Computed values

| Compound | System | Method | Remark | Result |
|---|---|---|---|---|
| HCOO(ads) → CO2(ads) + H(ads) on Ir(111) at a F precoverage of 13.6 nm⁻² | 1.03 nm² cell | r²SCAN+rVV10//rev-vdW-DF2 | not checked against measurements | reaction energy (each species adsorbed separately) 0.34 eV |
| reaction SiN(C(CH3)(NCH3))(CH3)* → Me-amd* + Si* on Si-terminated IrSi(011) (axes b < a < c) | Me-amd: N,N'-dimethylacetamidinate | rev-vdW-DF2 | not checked against measurements | reaction energy (each species adsorbed separately) 0.30 eV |
| the reaction CH3CH* → CH3* + CH* on Ni/Si-terminated NiSi(111) | - | r²SCAN+rVV10//rev-vdW-DF2 | not checked against measurements | reaction energy (each species adsorbed separately) -0.55 eV |
| the reaction NH* → H* + N* on Al-terminated Al3Ti(110) | - | RPBE//rev-vdW-DF2 | not checked against measurements | reaction energy (each species adsorbed separately) 0.56 eV |
| dissociation of CH2NH* into CHNH* and H* on Si-terminated hexagonal MoSi2(10-11) | - | r²SCAN+rVV10//rev-vdW-DF2 | not checked against measurements | reaction energy (each species adsorbed separately) -0.06 eV |
| the reaction cyclo[C(CH2CH3)CH2CH2CH2CH2CH2]* → cyclo[C(CH2CH3)CH2CH2CH2CH2CH]* + H* on Mo(111) | - | optB88-vdW//rev-vdW-DF2 | not checked against measurements | reaction energy (each species adsorbed separately) -0.41 eV |
| Ti(CH2)_ads → Ti_ads + CH2_ads step on the N/Ti-terminated TiN(100) surface | - | rev-vdW-DF2 | this method puts whole depositions too far uphill | reaction energy (each species adsorbed separately) 1.59 eV |
| clean (0001) surface of ruthenium | reaction Ru(EtCp)2 → C14H17Ru* + H* (by C-H scission; Ru(EtCp)2 = bis(ethylcyclopentadienyl)ruthenium) at a full inhibitor layer of methoxytrimethylsilane (bound by SiMe3(OMe) → SiC4H11O* + ½ H2; 2.5 per nm²), less one molecule per cell,, 1.57 nm² cell | optB88-vdW//r²SCAN+rVV10 | not checked against measurements | reaction energy (from the separated reactants to the adsorbed products) -0.73 eV |
| amorphous SiO2 film surface with an areal OH density of 4.1/nm² | reaction O-H* + Ru(dmpd)2 → O-Ru(dmpd)* + Hdmpd (Ru(dmpd)2 = bis(2,4-dimethylpentadienyl)ruthenium) at a full inhibitor layer of acetic acid (bound by AcOH + OH* → C2H3O2* + H2O; 3.4 per nm²), less one molecule per cell,, 1.45 nm² cell | HSE06-D3(BJ)//r²SCAN+rVV10 | not checked against measurements; one patch of a glass that a learned potential made; the separated products may be too high; the slab has a lower form | reaction energy (from the separated reactants to the separated products) 0.61 eV |
| elementary step SiBr2I2* + * → SiBrI2* + Br* on NbSi2(10-12) with Si termination | - | optB88-vdW//rev-vdW-DF2 | not checked against measurements | reaction energy (each species adsorbed separately) -1.48 eV |
| hydrogenated amorphous SiCN with 39 atomic percent hydrogen (simulated as Si36N22C28H54) | reaction Si-C + H2S → Si-SH + H-C of one molecule with one Si-C bond, at one 1.84 Å bond picked as typical, with the attacked Si bonded to 2 N and 2 C, and the leaving C to 2 H and 2 Si at angles of 106°, 113° and 114° to the bond | rev-vdW-DF2 on r²SCAN+rVV10 geometries | the same calculation in r2SCAN+rVV10 missed its lab check on reaction energies; the glass is a bond-switching model | reaction energy (from the free gas and the empty glass, negative if favourable) 0.78 eV |
| elementary step CH3NH2* + * → CH3* + NH2* on Si-terminated TiSi2(111) in the C54 phase | - | optB88-vdW//rev-vdW-DF2 | not checked against measurements | reaction energy (each species adsorbed separately) -0.63 eV |
| amorphous Si3N4 with 4.3 NH2 and 4.3 NH per 100 Å² of surface | reaction [C2H3O2]* + Hf(MeCp)2Me2 → Me* + [C2H3O2]Hf(MeCp)2Me (Hf(MeCp)2Me2 = dimethylbis(methylcyclopentadienyl)hafnium) at a full inhibitor layer of acetic acid (bound by AcOH + NH2* → C2H3O2* + NH3; 4.3 per nm²), 1.16 nm² cell | optB88-vdW//r²SCAN+rVV10 | not checked against measurements; its edge-sharing tetrahedra may be unusually reactive; one patch of a glass that a learned potential made; the slab has a lower form | reaction energy (from the separated reactants to the adsorbed products) -1.87 eV; reaction energy (from the separated reactants to the separated products) -0.69 eV |
| Cl dissociation step SiClOC(CH3)(CHC(CH3)(O))(ad) → SiOC(CH3)(CHC(CH3)(O))(ad) + Cl(ad) on the Si-terminated PtSi(011) slab (bulk cell with b < a < c) | - | RPBE//rev-vdW-DF2 | not checked against measurements | reaction energy (each species adsorbed separately) -0.02 eV |
| reaction Al(CH3CH(CH2)CH3)Cl* → AlCl* + CH3CH(CH2)CH3* on Al-terminated θ-CuAl2(001) | - | optB88-vdW//rev-vdW-DF2 | this method puts whole depositions too far uphill | reaction energy (each species adsorbed separately) 0.43 eV |
| surface decomposition of Rh(CH2CHCHCH)* to Rh* + CH2CHCHCH* over Rh(111) | - | rev-vdW-DF2 | this method puts whole depositions too far uphill | reaction energy (each species adsorbed separately) 0.23 eV |
| elementary step MoO(NH)Cl2* → MoONCl2* + H* on β-Mo2N(001) (Mo/N termination) | - | r²SCAN+rVV10//rev-vdW-DF2 | this method puts whole depositions too far uphill | reaction energy (each species adsorbed separately) 0.08 eV |
| bare CoSi2(111), ending in a Si-Co-Si trilayer | reaction BuSH → SBu* + H* (by S-H scission; BuSH = butanethiol), 1.10 nm² cell | rev-vdW-DF2//r²SCAN+rVV10 | not checked against measurements | reaction energy (from the separated reactants to the adsorbed products) -2.06 eV |
| amorphous HfO2 film surface with an areal OH density of 6.7/nm² | reaction [C2H3O2]* + Hf(NEtMe)4 → NEtMe* + [C2H3O2]Hf(NEtMe)3* (Hf(NEtMe)4 = tetrakis(ethylmethylamido)hafnium) at a full inhibitor layer of acetic acid (bound by AcOH + OH* → C2H3O2* + H2O; 6.7 per nm²), less one molecule per cell,, 1.19 nm² cell | HSE06-D3(BJ)//r²SCAN+rVV10 | not checked against measurements; one patch of a glass that a learned potential made | reaction energy (from the separated reactants to the adsorbed products) 0.65 eV |
| the reaction CH3NCH* → CH3NC* + H* on Ni-terminated δ-Ni2Si(100) (axes b < a < c) | - | rev-vdW-DF2 | not checked against measurements | reaction energy (each species adsorbed separately) 0.29 eV |
| clean (110) surface of tungsten | reaction HfCp2Me2 → Hf(C5H5)2Me* + Me* (HfCp2Me2 = bis(cyclopentadienyl)dimethylhafnium) at a full inhibitor layer of trimethoxy(propyl)silane (bound by Si(nPr)(OMe)3 → SiC5H13O2* + CH2O* + ½ H2; 2.0 per nm²), less one molecule per cell,, 1.48 nm² cell | r²SCAN+rVV10 | not checked against measurements; the reference layer relaxed to a lower form | reaction energy (from the separated reactants to the adsorbed products) -1.17 eV |
| the reaction SiO* → O* + Si* on Al/Ir-terminated IrAl(110) | - | optB88-vdW//rev-vdW-DF2 | not checked against measurements; a pose that displaces a surface atom is lower | reaction energy (each species adsorbed separately) 0.16 eV |
| fluorinated β-Ga2O3(010), θ(F) = 11.6 nm⁻² | ligand transfer F* + AlCl(CH3)2 → Cl* + AlF(CH3)2, which hands Cl to a top Ga atom (originally bonded to 3 F and 2 O; already with 1 Cl in place of as many F), 1.37 nm² cell | RPBE//r²SCAN+rVV10 | not checked against measurements; other bonds change too; the ligand ends on another atom; the surface is metastable, as it has a lower form | reaction energy (from the separated reactants to the separated products) -0.40 eV; desorption energy of the gaseous product 0.27 eV |
| ZrSiO4 (amorphous) | reaction Si-O + H2O → Si-OH + H-O of one molecule with one Si-O bond, at one 1.62 Å bond picked for a low product, with the attacked Si bonded to 4 O, and the leaving O to 1 Si and 2 Zr at angles of 90° and 171° to the bond | r²SCAN on r²SCAN+rVV10 geometries | the same calculation in r2SCAN+rVV10 missed its lab check on reaction energies; a learned potential made the glass; other bonds change too; the search is unsure in glasses with a metal; the attacked bond doesn't fully break | reaction energy (from the free gas and the empty glass, negative if favourable) -0.69 eV |
| organosilicate glass (SiCOH) with 25% of its bridges as Si-CH2-Si (Si32C16O48H32 model) | reaction Si-C + H2 → Si-H + H-C of one molecule with one Si-C bond, mean over 3 typical bonds | r²SCAN on r²SCAN+rVV10 geometries | the same calculation in r2SCAN+rVV10 missed its lab check on reaction energies; the glass is a bond-switching model | reaction energy (from the free gas and the empty glass, negative if favourable) 0.62 eV |
| H-covered 4H-SiC(000-1) with bilayer steps | reaction H(g) + H* → H2(g) (abstraction by a radical) at a surface Si atom at a step's edge, 2.62 nm² cell | r²SCAN+rVV10 | not checked against measurements | reaction energy (from the separated reactants to the separated products) -0.77 eV |
| otherwise clean Si(001)-2×1, strained by −3.0% in its plane | reaction SiH2Cl* → SiHCl* + H* (decomposition of an adsorbed fragment; the group's H moves to a surface Si atom that is two bonds from its site, and its Si atom bonds to a surface Si atom that is two bonds from its site) at the two atoms of one dimer (Si-SiH2Cl and Si-Cl), 2.22 nm² cell | HSE06-D3(BJ)//r²SCAN+rVV10 | not checked against measurements; a state with two lone dangling bonds may have a lower, spin-polarized form | reaction energy -0.66 eV |
| NH2(ads) → NH(ads) + H(ads) on ε-TaN(10-11) (N termination) | - | RPBE//rev-vdW-DF2 | not checked against measurements | reaction energy (each species adsorbed separately) -0.55 eV |